Boltzmann equation in PET-MAD, on a structure that the potential relaxed and DFT didn't predicts that Cs2GeTe4 (Pnma) (temperature: 300) has a share of the lattice thermal conductivity that is tunnelling between modes at 300 K by the Boltzmann equation in a learned potential of 25.17 %, a share of the heat-carrying phonons' scattering that is by four-phonon collisions at 300 K by the Boltzmann equation in a learned potential of 10.0 %, a free path beyond which half of the heat is carried at 300 K by the Boltzmann equation in a learned potential of 9.8 nm, a lattice thermal conductivity along a at 300 K by the Boltzmann equation in a learned potential of 0.24 W/(m K), a lattice thermal conductivity along b at 300 K by the Boltzmann equation in a learned potential of 0.47 W/(m K) and a lattice thermal conductivity along c at 300 K by the Boltzmann equation in a learned potential of 0.30 W/(m K).
Boltzmann equation in PET-MAD, on a structure that the potential relaxed and DFT didn't gives orthorhombic lanthanum orthoborate (temperature: 300) a share of the lattice thermal conductivity that is tunnelling between modes at 300 K by the Boltzmann equation in a learned potential of 9.36 %, a share of the heat-carrying phonons' scattering that is by four-phonon collisions at 300 K by the Boltzmann equation in a learned potential of 6.8 %, a free path beyond which half of the heat is carried at 300 K by the Boltzmann equation in a learned potential of 12.8 nm, a lattice thermal conductivity along a at 300 K by the Boltzmann equation in a learned potential of 3.18 W/(m K), a lattice thermal conductivity along b at 300 K by the Boltzmann equation in a learned potential of 3.36 W/(m K) and a lattice thermal conductivity along c at 300 K by the Boltzmann equation in a learned potential of 3.46 W/(m K).
Boltzmann equation in PET-MAD, on a structure that the potential relaxed and DFT didn't gives Lu3AlO6 (R-3) (temperature: 300, grain: 20) a share of the lattice thermal conductivity that is tunnelling between modes at 300 K by the Boltzmann equation in a learned potential of 4.37 %, a share of the heat-carrying phonons' scattering that is by four-phonon collisions at 300 K by the Boltzmann equation in a learned potential of 2.8 %, a free path beyond which half of the heat is carried at 300 K by the Boltzmann equation in a learned potential of 98.9 nm, a lattice thermal conductivity along a at 300 K by the Boltzmann equation in a learned potential of 9.97 W/(m K), a lattice thermal conductivity along b at 300 K by the Boltzmann equation in a learned potential of 9.97 W/(m K) and a lattice thermal conductivity along c at 300 K by the Boltzmann equation in a learned potential of 8.85 W/(m K).
Boltzmann equation in PET-MAD, on a structure that the potential relaxed and DFT didn't gives SrO2 (C2/c) (temperature: 300) a share of the lattice thermal conductivity that is tunnelling between modes at 300 K by the Boltzmann equation in a learned potential of 3.24 %, a share of the heat-carrying phonons' scattering that is by four-phonon collisions at 300 K by the Boltzmann equation in a learned potential of 15.8 %, a free path beyond which half of the heat is carried at 300 K by the Boltzmann equation in a learned potential of 16.4 nm, a lattice thermal conductivity along a at 300 K by the Boltzmann equation in a learned potential of 6.30 W/(m K), a lattice thermal conductivity along b at 300 K by the Boltzmann equation in a learned potential of 7.01 W/(m K) and a lattice thermal conductivity along c at 300 K by the Boltzmann equation in a learned potential of 6.62 W/(m K).